DFT results

DFT (PBEsol) predicts that a (001)-oriented surface of GaTi2 (#63) (film thickness 11.3 Å) has a DOS within ~0.2 eV of EF of 1.328 states/eV per atom. DFT (PBEsol) gives Ga2Zn3Ag3 (#12) a DOS within ~0.2 eV of EF of 0.272 states/eV per atom. DFT (LDA) predicts that a (100)-oriented slab of BiPdCa (approximately 11 Å thick, indexed in the unit cell of the ordered structure) has a DOS within ~0.2 eV of EF of 0.479 states/eV per atom. hybrid DFT (HSE06) predicts that a (100)-oriented surface of Ga2Cu3Au6 (#2) (film thickness 9.1 Å) (remark: doubtful) has a DOS within ~0.2 eV of EF of 0.258 states/eV per atom. MGGAC gives SrRuSi3 (I4mm) a DOS within ~0.2 eV of EF of 0.428 states/eV per atom. HISS gives a (010)-oriented surface of RhTi (#63) (film thickness 9.3 Å) a DOS within ~0.2 eV of EF of 0.334 states/eV per atom. DFT (r2SCAN) predicts that a (100)-oriented surface of PtCo3 (#139) (film thickness 7.2 Å) has a DOS within ~0.2 eV of EF of 0.757 states/eV per atom, an electron spin polarization in an energy window around EF of -65.41 % and a maximum site-projected spin moment of 2.112 μ_B. DFT (PBEsol) gives Hf2ZrNi (P4/mmm) a DOS within ~0.2 eV of EF of 0.810 states/eV per atom, an average electron speed at the Fermi level of 3.302 10⁵ m/s, a Voigt–Reuss–Hill shear modulus of 54.85 GPa, a Young's modulus (Voigt–Reuss–Hill average) of 143.9 GPa, an elastic stiffness c11 of 218.9 GPa and an elastic stiffness c12 of 74.67 GPa. r2SCAN+rVV10 predicts that the (10-11) surface of Nb7Ir6 (R-3m) (13.4 Å film) has a DOS within ~0.2 eV of EF of 0.972 states/eV per atom. DFT (PBEsol) predicts that a (100)-oriented slab of Al4YMg (~9 Å slab cut parallel to {11-20} of the hexagonal parent structure, with Zn occupying the outermost Mg sites) (remark: doubtful) has a DOS within ~0.2 eV of EF of 0.449 states/eV per atom. hybrid DFT (HSE06) predicts that a (010)-oriented surface of Al5NiRh6 (#65) (film thickness 6.3 Å) has a DOS within ~0.2 eV of EF of 0.246 states/eV per atom, an electron spin polarization in an energy window around EF of 6.36 % and a maximum site-projected spin moment of 1.282 μ_B. AM05 gives Pt2Ta (#139) a DOS within ~0.2 eV of EF of 0.410 states/eV per atom and an average electron speed at the Fermi level of 5.128 10⁵ m/s. r2SCAN+rVV10 gives the (101) surface of Nb2Co (I4/mcm) (5.7 Å film) a DOS within ~0.2 eV of EF of 1.181 states/eV per atom. HISS gives a (110)-oriented surface of GaCuPdIr (#216) (film thickness 10.6 Å) a DOS within ~0.2 eV of EF of 0.298 states/eV per atom. vdW-DF-C09 predicts that the (110) surface of WCr4 (I4/m) (4.6 Å film) has a DOS within ~0.2 eV of EF of 1.207 states/eV per atom. hybrid DFT (HSE06) gives In4Pt (#125) (remark: doubtful) a DOS within ~0.2 eV of EF of 0.349 states/eV per atom. hybrid DFT (HSE06) gives a (001)-oriented surface of AuY5Te4 (#87) (film thickness 12.1 Å) (remark: doubtful) a DOS within ~0.2 eV of EF of 0.405 states/eV per atom. DFT (r2SCAN) gives a (100)-oriented surface of Sn2InY2 (#127) (film thickness 15.4 Å) (remark: doubtful) a DOS within ~0.2 eV of EF of 0.420 states/eV per atom. MGGAC predicts that a (10-10)-oriented slab of NiGe (ca. 10 Å thick) has a DOS within ~0.2 eV of EF of 0.592 states/eV per atom. DFT (PBEsol) predicts that a (10-10)-oriented surface of CuMgSb (#186) (film thickness 11.2 Å) has a DOS within ~0.2 eV of EF of 0.199 states/eV per atom. DFT (PBEsol) gives the (100) surface of LaCu2P2 (I4/mmm) (7.7 Å film) a DOS within ~0.2 eV of EF of 0.313 states/eV per atom. DFT (r2SCAN) predicts that a (311)-oriented surface of 3C-Ag (film thickness 9.8 Å) has a DOS within ~0.2 eV of EF of 0.267 states/eV per atom. DFT (PBEsol) gives a (100)-oriented slab of BiIn2Sr (film thickness ~10 Å, plane indexed on the ordered lattice, Tl replacing the outermost In atoms) (remark: doubtful) a DOS within ~0.2 eV of EF of 0.401 states/eV per atom. DFT (r2SCAN) gives a (100)-oriented surface of Ag2BaBSe4 (#121) (film thickness 17.0 Å) a DOS within ~0.2 eV of EF of 0.379 states/eV per atom. SOGGA gives the (10-10) surface of CoAl6Ge2 (P-62m) (5.7 Å film) a DOS within ~0.2 eV of EF of 0.448 states/eV per atom. HSEsol gives a (11-20)-oriented surface of ZnAuLa2Si2 (#187) (film thickness 4.3 Å) a DOS within ~0.2 eV of EF of 0.718 states/eV per atom. DFT (PBEsol) predicts that a (110)-oriented surface of In3PtY4 (#123) (film thickness 5.0 Å) has a DOS within ~0.2 eV of EF of 1.034 states/eV per atom. hybrid DFT (HSE06) predicts that Ni4Co (#87) has a DOS within ~0.2 eV of EF of 0.294 states/eV per atom, an electron spin polarization in an energy window around EF of -31.49 % and a maximum site-projected spin moment of 2.147 μ_B. DFT (r2SCAN) gives a (100) film of ScNiC2 (about 8 Å thick, with Fe for the outermost Ni) a DOS within ~0.2 eV of EF of 0.399 states/eV per atom, an electron spin polarization in an energy window around EF of -28.91 % and a maximum site-projected spin moment of 2.751 μ_B. DFT (LDA) predicts that a (101)-oriented surface of Al2CuCoRu2 (#123) (film thickness 8.3 Å) has a DOS within ~0.2 eV of EF of 1.087 states/eV per atom. hybrid DFT (HSE06) gives the (10-10) surface of Pd5Zn (P-62m) (12.3 Å film) a DOS within ~0.2 eV of EF of 0.855 states/eV per atom. hybrid DFT (HSE06) predicts that a (110) film of YAuCuIn (about 10 Å thick, with Cd for the outermost Au) has a DOS within ~0.2 eV of EF of 0.444 states/eV per atom.